| Formula | System | Theory | Remark | p-orbital spin population in the atom's PAW sphere [electrons] |
|---|---|---|---|---|
| m-HfO2 | calcium-tin pair (Ca_Hf–Sn_Hf), charge -1, spin 1/2, about C1 symmetry, nucleus: O with 1 O at 2.16 Å and 3 Hf at 2.16 to 2.18 Å, 2.16 Å from the atom with the most spin | DFT-HSE06 | this charge is never the stable one | 0.419 |